Computed values

AlBP2 (P3m1) by DFT-r2SCAN => volume 16.0 Å³ per atom
B2 MnPd (Pm-3m), +1% biaxial strain in the (110) plane by DFT-PBEsol (remark: not the ground state) => lowest optical phonon at the zone centre (negative if imaginary) 196.1 cm⁻¹
InGa4P3Sb2 (R3m) by r2SCAN+D3(BJ)-ATM => volume 24.4 Å³ per atom
B3PAsSb (Cm), -1.6% strain applied along the [100] axis by DFT-r2SCAN => lattice constant a 11.20 Å, lattice constant b 3.429 Å, lattice constant c 4.865 Å, density 5.099 g/cm³, mean distance to the nearest neighbour 2.018 Å, shortest distance from Sb to its first shell of neighbours 2.210 Å